Calculated properties

| Formula | Symmetry | Case | Method | DOS within ~0.4 eV of EF [states/eV per atom] |
|---|---|---|---|---|
| tetragonal TiCoAl | I4mm | neutral Co vacancy, 27-atom cell | HSE06 hybrid DFT | 0.564 |